Computed values

Crystal	Space group	System	Theory	Surface energy [J/m²]
RhCoZnO4 (101)	Imma	NSP calculation	DFT (r2SCAN)	1.98